First-principles data

Formula & Symmetry & System & Functional & Bader charge of the Mo atom in charge state +3 [e] & Bader charge of the Mo atom in charge state +2 [e] & Bader charge of the Mo atom in charge state +1 [e] & Bader charge of the Mo atom in charge state 0 [e] & Bader charge of the Mo atom in charge state -1 [e] \\
\hline
rhombohedral LaAlO3 & R-3c & Mo on Al's site & DFT-r2SCAN & 2.87 & 2.59 & 2.27 & 1.92 & 1.57 \\